## lanthanum tantalum oxide (LaTa$_3$O$_9$) (#62), neutral La$_\text{i}$ defect, 52-atom cell, chemical potentials of the pure elements
SevenNet-l3i5 (machine-learned potential) results
formation energy: -0.33 eV

## PdIn2 (I4/mcm), neutral Pd vacancy, 24-atom cell, Pd-rich
PET-OMat-S (machine-learned potential) results
formation energy: 1.34 eV